DFT results

PET-OMAD-S (machine-learned potential) predicts that LaInS2 in R-3m (0.5 GPa) has an average volume per atom of 26.9 Å³ per atom. HSE06 predicts that manganese disulphide in P6_3mc (spiral magnetic structure, 90° turn angle) has a largest local magnetic moment (spin contribution) of 3.386 μB. In the lab, MnS2 (pyrite, Pa-3) shows an ordered moment of 5 μB (for Mn). rVV10 gives C17H22B10 in P-1 (remark: doubtful: the cell isn't fully relaxed) a reciprocal of the direction-averaged inverse hole effective mass of 4.850 m_e. LDA gives tantalum monophosphide in I4_1md (under biaxial strain of +3% in the (100) plane, other dimensions fixed) a reflectance (589 nm) of 47.46 %, an index of refraction at 589 nm of 4.030, an optical constant k at λ = 589 nm of 2.320, an index of refraction at 193 nm of 2.324 and an optical constant k at λ = 193 nm of 2.748.